Calculated properties

At the RPBE//rev-vdW-DF2 level, Al(N(CH3)2)I2 adsorbed on Al-terminated θ-CuAl2(001) (remark: the same calculation in rev-vdW-DF2 missed its lab check on binding energies) shows a harmonic Gibbs free energy of adsorption at 10 Pa and 200 °C of 0.34 eV, a harmonic Gibbs free energy of adsorption at 10 Pa and 300 °C of 0.64 eV and a harmonic Gibbs free energy of adsorption at 10 Pa and 400 °C of 0.94 eV.
According to rev-vdW-DF2, atomic F adsorbed on Al-terminated γ-TiAl(110) (remark: this method missed its lab check on binding energies) has a harmonic Gibbs free energy of adsorption at 10 Pa and 200 °C of -4.35 eV, a harmonic Gibbs free energy of adsorption at 10 Pa and 300 °C of -4.14 eV and a harmonic Gibbs free energy of adsorption at 10 Pa and 400 °C of -3.93 eV.
According to optB88-vdW//rev-vdW-DF2, HBr adsorbed on Mo(110) (remark: the same calculation in rev-vdW-DF2 missed its lab check on binding energies) has a harmonic Gibbs free energy of adsorption at 10 Pa and 200 °C of 0.55 eV, a harmonic Gibbs free energy of adsorption at 10 Pa and 300 °C of 0.76 eV and a harmonic Gibbs free energy of adsorption at 10 Pa and 400 °C of 0.98 eV.
At the rev-vdW-DF2 level, Al(N(CH3)2)2Cp adsorbed on Al-terminated Al3Ta(110) (remark: this method missed its lab check on binding energies) shows a harmonic Gibbs free energy of adsorption at 10 Pa and 200 °C of -1.37 eV, a harmonic Gibbs free energy of adsorption at 10 Pa and 300 °C of -1.02 eV and a harmonic Gibbs free energy of adsorption at 10 Pa and 400 °C of -0.68 eV.
According to r2SCAN+rVV10//rev-vdW-DF2, the NiCl2 adsorbate on the Ni/Si-terminated NiSi(111) facet (remark: the same calculation in rev-vdW-DF2 missed its lab check on binding energies) has a harmonic Gibbs free energy of adsorption at 10 Pa and 200 °C of -2.74 eV, a harmonic Gibbs free energy of adsorption at 10 Pa and 300 °C of -2.48 eV and a harmonic Gibbs free energy of adsorption at 10 Pa and 400 °C of -2.22 eV.
At the RPBE//rev-vdW-DF2 level, adsorbed CH3I on the silicon-terminated (210) surface of TiSi (indexed with b < c < a) (remark: the same calculation in rev-vdW-DF2 missed its lab check on binding energies) shows a harmonic Gibbs free energy of adsorption at 10 Pa and 200 °C of 0.81 eV, a harmonic Gibbs free energy of adsorption at 10 Pa and 300 °C of 1.03 eV and a harmonic Gibbs free energy of adsorption at 10 Pa and 400 °C of 1.25 eV.
According to optB88-vdW//rev-vdW-DF2, Rh(111) with adsorbed CH2CNH (remark: the same calculation in rev-vdW-DF2 missed its lab check on binding energies) has a harmonic Gibbs free energy of adsorption at 10 Pa and 200 °C of -0.85 eV, a harmonic Gibbs free energy of adsorption at 10 Pa and 300 °C of -0.56 eV and a harmonic Gibbs free energy of adsorption at 10 Pa and 400 °C of -0.28 eV.
According to r2SCAN+rVV10//rev-vdW-DF2, Si2H6 adsorbed on Mo/Si-terminated tetragonal MoSi2(110) (remark: the same calculation in rev-vdW-DF2 missed its lab check on binding energies; an adsorbate has partly split) has a harmonic Gibbs free energy of adsorption at 10 Pa and 200 °C of -1.04 eV, a harmonic Gibbs free energy of adsorption at 10 Pa and 300 °C of -0.78 eV and a harmonic Gibbs free energy of adsorption at 10 Pa and 400 °C of -0.52 eV.
According to r2SCAN+rVV10//rev-vdW-DF2, AlHCl2 adsorbed on Al-terminated Al3Ti(110) (remark: the same calculation in rev-vdW-DF2 missed its lab check on binding energies) has a harmonic Gibbs free energy of adsorption at 10 Pa and 200 °C of -0.82 eV, a harmonic Gibbs free energy of adsorption at 10 Pa and 300 °C of -0.56 eV and a harmonic Gibbs free energy of adsorption at 10 Pa and 400 °C of -0.30 eV.
According to rev-vdW-DF2, Pt(111) with adsorbed CH3F (remark: this method missed its lab check on binding energies) has a harmonic Gibbs free energy of adsorption at 10 Pa and 200 °C of 0.76 eV, a harmonic Gibbs free energy of adsorption at 10 Pa and 300 °C of 0.95 eV and a harmonic Gibbs free energy of adsorption at 10 Pa and 400 °C of 1.14 eV.
According to rev-vdW-DF2, SiBr3Cl* on Si-terminated NbSi2(10-12) (remark: this method missed its lab check on binding energies) has a harmonic Gibbs free energy of adsorption at 10 Pa and 200 °C of 0.81 eV, a harmonic Gibbs free energy of adsorption at 10 Pa and 300 °C of 1.07 eV and a harmonic Gibbs free energy of adsorption at 10 Pa and 400 °C of 1.32 eV.
According to rev-vdW-DF2, Al(CH3)Cl2* on Al-terminated RuAl(100) (remark: this method missed its lab check on binding energies) has a harmonic Gibbs free energy of adsorption at 10 Pa and 200 °C of -0.82 eV, a harmonic Gibbs free energy of adsorption at 10 Pa and 300 °C of -0.55 eV and a harmonic Gibbs free energy of adsorption at 10 Pa and 400 °C of -0.27 eV.
According to r2SCAN+rVV10//rev-vdW-DF2, SiF4(ads) on IrSi(011) (b < a < c setting) with outermost Si layer (remark: the same calculation in rev-vdW-DF2 missed its lab check on binding energies) has a harmonic Gibbs free energy of adsorption at 10 Pa and 200 °C of 0.74 eV, a harmonic Gibbs free energy of adsorption at 10 Pa and 300 °C of 0.95 eV and a harmonic Gibbs free energy of adsorption at 10 Pa and 400 °C of 1.16 eV.
According to rev-vdW-DF2, the CH3Cl adsorbate on the N/Ti-terminated TiN(100) facet (remark: this method missed its lab check on binding energies) has a harmonic Gibbs free energy of adsorption at 10 Pa and 200 °C of 0.63 eV, a harmonic Gibbs free energy of adsorption at 10 Pa and 300 °C of 0.84 eV and a harmonic Gibbs free energy of adsorption at 10 Pa and 400 °C of 1.05 eV.
According to rev-vdW-DF2, RhF3 adsorbed on Si-terminated MnP-type RhSi(011) (axes b < a < c) (remark: this method missed its lab check on binding energies) has a harmonic Gibbs free energy of adsorption at 10 Pa and 200 °C of -3.78 eV, a harmonic Gibbs free energy of adsorption at 10 Pa and 300 °C of -3.50 eV and a harmonic Gibbs free energy of adsorption at 10 Pa and 400 °C of -3.22 eV.
At the rev-vdW-DF2 level, Ru(0001) with adsorbed SiCl2(CH3)2 (remark: this method missed its lab check on binding energies) shows a harmonic Gibbs free energy of adsorption at 10 Pa and 200 °C of 0.52 eV, a harmonic Gibbs free energy of adsorption at 10 Pa and 300 °C of 0.77 eV and a harmonic Gibbs free energy of adsorption at 10 Pa and 400 °C of 1.01 eV.
At the rev-vdW-DF2 level, the Al(C2H5)F2 adsorbate on the Al/Ir-terminated IrAl(110) facet (remark: this method missed its lab check on binding energies) shows a harmonic Gibbs free energy of adsorption at 10 Pa and 200 °C of -0.72 eV, a harmonic Gibbs free energy of adsorption at 10 Pa and 300 °C of -0.43 eV and a harmonic Gibbs free energy of adsorption at 10 Pa and 400 °C of -0.15 eV.
At the optB88-vdW//rev-vdW-DF2 level, W(CO)6 on Si-terminated tetragonal WSi2(112) (remark: the same calculation in rev-vdW-DF2 missed its lab check on binding energies) shows a harmonic Gibbs free energy of adsorption at 10 Pa and 200 °C of 0.58 eV, a harmonic Gibbs free energy of adsorption at 10 Pa and 300 °C of 0.88 eV and a harmonic Gibbs free energy of adsorption at 10 Pa and 400 °C of 1.17 eV.
According to r2SCAN+rVV10//rev-vdW-DF2, HfN(100) slab, Hf/N-terminated, with adsorbed atomic Br (remark: the same calculation in rev-vdW-DF2 missed its lab check on binding energies; the program warned about an electronic state) has a harmonic Gibbs free energy of adsorption at 10 Pa and 200 °C of -3.64 eV, a harmonic Gibbs free energy of adsorption at 10 Pa and 300 °C of -3.44 eV and a harmonic Gibbs free energy of adsorption at 10 Pa and 400 °C of -3.24 eV.
According to rev-vdW-DF2, adsorbed CH3CHO on the Ni-terminated (100) surface of δ-Ni2Si (axis convention b < a < c) (remark: this method missed its lab check on binding energies) has a harmonic Gibbs free energy of adsorption at 10 Pa and 200 °C of 0.28 eV, a harmonic Gibbs free energy of adsorption at 10 Pa and 300 °C of 0.53 eV and a harmonic Gibbs free energy of adsorption at 10 Pa and 400 °C of 0.77 eV.
At the r2SCAN+rVV10//rev-vdW-DF2 level, Ir(111) with adsorbed HN(CH3)2 (remark: the same calculation in rev-vdW-DF2 missed its lab check on binding energies) shows a harmonic Gibbs free energy of adsorption at 10 Pa and 200 °C of -0.46 eV, a harmonic Gibbs free energy of adsorption at 10 Pa and 300 °C of -0.20 eV and a harmonic Gibbs free energy of adsorption at 10 Pa and 400 °C of 0.06 eV.
According to r2SCAN+rVV10//rev-vdW-DF2, Cu(Me-amd) adsorbed on Cu(111) (Me-amd: N,N'-dimethylacetamidinate) (remark: the same calculation in rev-vdW-DF2 missed its lab check on binding energies) has a harmonic Gibbs free energy of adsorption at 10 Pa and 200 °C of -2.03 eV, a harmonic Gibbs free energy of adsorption at 10 Pa and 300 °C of -1.72 eV and a harmonic Gibbs free energy of adsorption at 10 Pa and 400 °C of -1.41 eV.
According to r2SCAN+rVV10//rev-vdW-DF2, SiCl3I adsorbed on Si-terminated TaSi2(10-12) (remark: the same calculation in rev-vdW-DF2 missed its lab check on binding energies) has a harmonic Gibbs free energy of adsorption at 10 Pa and 200 °C of 0.79 eV, a harmonic Gibbs free energy of adsorption at 10 Pa and 300 °C of 1.04 eV and a harmonic Gibbs free energy of adsorption at 10 Pa and 400 °C of 1.29 eV.
According to rev-vdW-DF2, SiHCl3* on Si-terminated Mo3Si(110) (remark: this method missed its lab check on binding energies) has a harmonic Gibbs free energy of adsorption at 10 Pa and 200 °C of 0.69 eV, a harmonic Gibbs free energy of adsorption at 10 Pa and 300 °C of 0.93 eV and a harmonic Gibbs free energy of adsorption at 10 Pa and 400 °C of 1.16 eV.
According to rev-vdW-DF2, W(110) with adsorbed N(CH3)3 (remark: this method missed its lab check on binding energies) has a harmonic Gibbs free energy of adsorption at 10 Pa and 200 °C of 0.06 eV, a harmonic Gibbs free energy of adsorption at 10 Pa and 300 °C of 0.31 eV and a harmonic Gibbs free energy of adsorption at 10 Pa and 400 °C of 0.56 eV.
At the optB88-vdW//rev-vdW-DF2 level, C2H4 adsorbed on CsCl-type RuSi(110) with Ru/Si termination (remark: the same calculation in rev-vdW-DF2 missed its lab check on binding energies) shows a harmonic Gibbs free energy of adsorption at 10 Pa and 200 °C of 0.29 eV, a harmonic Gibbs free energy of adsorption at 10 Pa and 300 °C of 0.53 eV and a harmonic Gibbs free energy of adsorption at 10 Pa and 400 °C of 0.77 eV.
At the optB88-vdW//rev-vdW-DF2 level, the Mo2N(001) slab (β phase, Mo/N termination) with MoF5 adsorbed (remark: the same calculation in rev-vdW-DF2 missed its lab check on binding energies) shows a harmonic Gibbs free energy of adsorption at 10 Pa and 200 °C of -3.98 eV, a harmonic Gibbs free energy of adsorption at 10 Pa and 300 °C of -3.66 eV and a harmonic Gibbs free energy of adsorption at 10 Pa and 400 °C of -3.35 eV.
According to r2SCAN+rVV10//rev-vdW-DF2, Al(CH3CH(CH2)CH3)Cl2 on the Al/Co-terminated CoAl(110) surface (remark: the same calculation in rev-vdW-DF2 missed its lab check on binding energies; some starts fell apart, so it may be short-lived; the slab's lower magnetic state isn't used) has a harmonic Gibbs free energy of adsorption at 10 Pa and 200 °C of -0.83 eV, a harmonic Gibbs free energy of adsorption at 10 Pa and 300 °C of -0.55 eV and a harmonic Gibbs free energy of adsorption at 10 Pa and 400 °C of -0.27 eV.
At the rev-vdW-DF2 level, Al(acac)Cl2 adsorbed on Al/Rh-terminated RhAl(110) (acac: acetylacetonate) (remark: this method missed its lab check on binding energies) shows a harmonic Gibbs free energy of adsorption at 10 Pa and 200 °C of -0.06 eV, a harmonic Gibbs free energy of adsorption at 10 Pa and 300 °C of 0.27 eV and a harmonic Gibbs free energy of adsorption at 10 Pa and 400 °C of 0.60 eV.
According to optB88-vdW//rev-vdW-DF2, Co(acac)3 adsorbed on Si-terminated CoSi2(111) (acac: acetylacetonate) (remark: the same calculation in rev-vdW-DF2 missed its lab check on binding energies) has a harmonic Gibbs free energy of adsorption at 10 Pa and 200 °C of 0.58 eV, a harmonic Gibbs free energy of adsorption at 10 Pa and 300 °C of 0.93 eV and a harmonic Gibbs free energy of adsorption at 10 Pa and 400 °C of 1.28 eV.
According to optB88-vdW//rev-vdW-DF2, Al(dmap)(CH3)2 adsorbed on Ni(111) (dmap: 1-dimethylamino-2-propoxide) (remark: the same calculation in rev-vdW-DF2 missed its lab check on binding energies) has a harmonic Gibbs free energy of adsorption at 10 Pa and 200 °C of 0.00 eV, a harmonic Gibbs free energy of adsorption at 10 Pa and 300 °C of 0.28 eV and a harmonic Gibbs free energy of adsorption at 10 Pa and 400 °C of 0.56 eV.
According to r2SCAN+rVV10//rev-vdW-DF2, CH3OH* on Si-terminated NiSi2(111) (remark: the same calculation in rev-vdW-DF2 missed its lab check on binding energies) has a harmonic Gibbs free energy of adsorption at 10 Pa and 200 °C of 0.58 eV, a harmonic Gibbs free energy of adsorption at 10 Pa and 300 °C of 0.82 eV and a harmonic Gibbs free energy of adsorption at 10 Pa and 400 °C of 1.04 eV.